Within transition-state theory on rev-vdW-DF2//r2SCAN+rVV10 (no better than guessing on published processes), the initial uptake of tricarbonyl(trimethylenemethane)ruthenium with no inhibitor on clean TiN(100) versus NH₂/NH-terminated amorphous Si₃N₄ (4.3 and 4.3 nm⁻², respectively) (precursor at 10 Pa) (remark: this method missed its lab check on sticking probabilities; first steps on ideal surfaces, not a film's selectivity; one patch of a glass that a learned potential made; the limits are for a further step that takes 1 s or no time; the slab has a lower form; this approach missed its lab check on selectivity) is found to have a lower bound of log10 of the TiN(100)-to-Si₃N₄ uptake-rate ratio at 150 °C of 3.8, a lower bound of log10 of the TiN(100)-to-Si₃N₄ uptake-rate ratio at 250 °C of 0.6, a lower bound of log10 of the TiN(100)-to-Si₃N₄ uptake-rate ratio at 350 °C of -1.6, a log10 of the TiN(100)/Si₃N₄ uptake rate ratio, upper limit, at 150 °C of 13.7, a log10 of the TiN(100)/Si₃N₄ uptake rate ratio, upper limit, at 250 °C of 12.0 and a log10 of the TiN(100)/Si₃N₄ uptake rate ratio, upper limit, at 350 °C of 9.7.